Calculated properties

When Ti in place of Ni at the Σ = 5 (310) symmetric tilt grain boundary (tilt axis [001]) in fluorite NiSi₂ (1 solute atom per 0.92 nm²) is calculated with r2SCAN meta-GGA (remark: not checked against measurements; the solute relaxes over 1 Å off that site), the segregation energy from its most stable form, off the lattice sites beside an empty Ni site, in bulk NiSi2 (negative if bound) (most stable site) is -2.11 eV.